DFT results

## Zn3InGaO6 in R3m
DFT-r2SCAN results
hydrogenic donor binding energy: 34.5 meV
effective Bohr radius of a hydrogenic donor: 20.4 angstrom
static permittivity εs in the screened Coulomb potential of a point charge: 10.2

## palladium bismuth antimonide Pd8Bi2Sb in C2/m, monoclinic, (51-1)-oriented surface
the study of adsorption in HSE06 (starting from r2SCAN's structures) results
hybrid-DFT (HSE06) adsorption energy for *S: -1.145 eV

## Sr2Zn3As2O2 in I4/mmm
r2SCAN with spin-orbit coupling results
proportion of Rashba-type spin texture at the CB edge calculated with r²SCAN: 0.00 %
valley splitting energy at the top of the valence band with the r2SCAN meta-GGA: 0.000 meV

## intermetallic Ti3Nb2Ga3(10-11) surface in P63/mcm, hexagonal
DFT-r2SCAN results
specific surface energy: 2.19 J/m^2